Computed values

MoSnSSe3 (P3m1), at 1.5 GPa; TM; mean density of states in a window of roughly ±0.2 eV centred on EF: 0.278 states/eV per atom
PtAg3 (Pm-3m); LDA; mean density of states in a window of roughly ±0.2 eV centred on EF: 0.342 states/eV per atom; mean Fermi velocity ⟨vF⟩: 8.391 10⁵ m/s
NiCu2Al (F-43m), constrained to the PtCu2Al lattice; vdW-DF-C09; mean density of states in a window of roughly ±0.2 eV centred on EF: 0.433 states/eV per atom; mean Fermi velocity ⟨vF⟩: 7.756 10⁵ m/s; maximum local spin moment: 0.000 Bohr magnetons
Al2HfN (Immm); PBEsol; mean density of states in a window of roughly ±0.2 eV centred on EF: 0.245 states/eV per atom; mean Fermi velocity ⟨vF⟩: 6.103 10⁵ m/s; arithmetic mean of the Voigt and Reuss shear moduli: 75.20 GPa; aggregate Young's modulus Y (VRH): 190.7 GPa; Poisson's ratio from the Hill-averaged bulk and shear moduli: 0.268; aggregate compressional wave velocity VP: 5.717 km/s
Ga4NP3 (Pmm2); LDA; mean density of states in a window of roughly ±0.2 eV centred on EF: 0.014 states/eV per atom
MgMnPt4Au2N2 (I4/mmm); HISS (remark: not the ground state); mean density of states in a window of roughly ±0.2 eV centred on EF: 0.190 states/eV per atom; spin polarization ratio near the Fermi energy: 0.16 %; maximum local spin moment: 3.704 Bohr magnetons
BaAuSn (P63/mmc), under biaxial strain of -0.75% in the (11-20) plane; TASK; mean density of states in a window of roughly ±0.2 eV centred on EF: 0.933 states/eV per atom
CaPt2Ge2 (I4/mmm); HSE06; mean density of states in a window of roughly ±0.2 eV centred on EF: 0.394 states/eV per atom
Mo3Co3Al2 (R32), at 12 GPa; r2SCAN+rVV10; mean density of states in a window of roughly ±0.2 eV centred on EF: 0.797 states/eV per atom
La2PTe (P4/mmm); WC; mean density of states in a window of roughly ±0.2 eV centred on EF: 0.390 states/eV per atom; mean Fermi velocity ⟨vF⟩: 6.667 10⁵ m/s
SrLaAg2Bi2 (P-3m1); r2SCAN+SOC; mean density of states in a window of roughly ±0.2 eV centred on EF: 0.407 states/eV per atom
HfNbTi2N2 (Pm); WC; mean density of states in a window of roughly ±0.2 eV centred on EF: 0.473 states/eV per atom